Simulation summary

[r2SCAN meta-GGA] N at the [1-10]-tilt Σ3 (112) coherent twin boundary in body-centered cubic Mo, interstitial solute, areal density 1.37 nm⁻²: nearest-neighbor N-Mo distance (shortest) = 2.02 Å, Bader charge on the nitrogen solute = -1.55 e, grain boundary expansion relative to the clean boundary, measured along the boundary normal = 0.06 Å